PBEsol run on Ga4PBi3 [R3m] finished: ΔH_f = 0.03 eV per atom
PBEsol run on IrCuZnGa [I4̄m2, no. 119] finished: ΔH_f = -0.24 eV per atom
HSE06 run on Cs2CdGeCl6 [Fm-3m] finished: ΔH_f = -1.48 eV per atom
r²SCAN run on CaLiP [P6₃/mmc, no. 194] finished: ΔH_f = -1.18 eV per atom
r²SCAN+SOC run on Al₃Tl₂P₃S₃ [Pm, no. 6] finished: ΔH_f = -0.56 eV per atom
vdW-DF-cx run on NaCaScF₆ [P3, no. 143] finished: ΔH_f = -4.02 eV per atom
SevenNet-l3i5+D3(BJ) (machine-learned potential) run on BiNO2F6 [Cmmm] finished: ΔH_f = -1.39 eV per atom
optB88-vdW run on YMn₂O₆ [P3̄1m, no. 162] finished: ΔH_f = -2.44 eV per atom
LDA run on Ba₄Mg₃ZnAl₂ [Cm, no. 8] finished: ΔH_f = -0.13 eV per atom
PET-OMat-S (machine-learned potential) run on Cu₂InGaSeS₃ [Cm, no. 8] finished: ΔH_f = -0.51 eV per atom
PET-OMAD-S (machine-learned potential) run on CdHg2ZnTe4 [R3m] finished: ΔH_f = -0.25 eV per atom
RPA@r²SCAN run on Mn₄AlC [I422, no. 97] finished: ΔH_f = 0.30 eV per atom
PBEsol run on Na₂Mg₂PSb [P4mm, no. 99] finished: ΔH_f = -0.53 eV per atom
r²SCAN+D3(BJ) run on In₃AlS₆ [Cm, no. 8] finished: ΔH_f = -0.93 eV per atom
PBEsol run on NbAg₅ [P4/mmm, no. 123] finished: ΔH_f = 0.09 eV per atom
r²SCAN+D4 run on RbIO3 [R3m] finished: ΔH_f = -1.11 eV per atom
r²SCAN run on Mg₃HgS₄ [P4̄3m, no. 215] finished: ΔH_f = -1.29 eV per atom
r²SCAN run on LuAl₂Ga₂N₅ [R3m, no. 160] finished: ΔH_f = -1.14 eV per atom
r²SCAN run on Na2CuAs [Cmcm] finished: ΔH_f = -0.47 eV per atom
r²SCAN+D3(BJ)-ATM run on Sc₆RhP₂ [P6̄2m, no. 189] finished: ΔH_f = -1.01 eV per atom
TPSS run on Sc₃As₂S [Immm, no. 71] (remark: doubtful: it includes the strain energy of another functional's geometry) finished: ΔH_f = -1.67 eV per atom
r²SCAN+rVV10 run on HfZrO [P3m1, no. 156] finished: ΔH_f = -1.95 eV per atom
r²SCAN run on YAlO₃ [P6₃cm, no. 185] finished: ΔH_f = -3.55 eV per atom; vs experimental value: YAlO3 (perovskite, Pnma): formation enthalpy = -1813.4 kJ/mol (298 K)
r²SCAN+rVV10 run on HfZr₃Ni₂ [P4mm, no. 99] finished: ΔH_f = -0.25 eV per atom
HSE06 run on Tl₆MoO₁₂ [R3̄, no. 148] (remark: doubtful: it includes the strain energy of another functional's geometry) finished: ΔH_f = -0.88 eV per atom
MS2 run on Al₂SiTe [I4̄2d, no. 122] (remark: doubtful: it includes the strain energy of another functional's geometry) finished: ΔH_f = -0.21 eV per atom
optB88-vdW run on LuH₂I [R3̄m, no. 166] finished: ΔH_f = -1.04 eV per atom
OFR2 run on Ga3Al4N7 [R3m] (remark: doubtful: it includes the strain energy of another functional's geometry) finished: ΔH_f = -1.17 eV per atom
rVV10 run on α-PtO₂ [P3̄m1, no. 164] finished: ΔH_f = -0.61 eV per atom; vs experimental value: PtO2 (phase not stated): formation enthalpy = -134 kJ/mol, or -0.464 eV/atom (298 K)
r²SCAN run on RaAuOF [P4/nmm, no. 129] finished: ΔH_f = -1.88 eV per atom
r²SCAN run on Ge2S3Se [Pm] (remark: doubtful: it includes the strain energy of another functional's geometry) finished: ΔH_f = -0.23 eV per atom
r²SCAN run on SrLu₂O₄ [Fd3̄m, no. 227] finished: ΔH_f = -3.60 eV per atom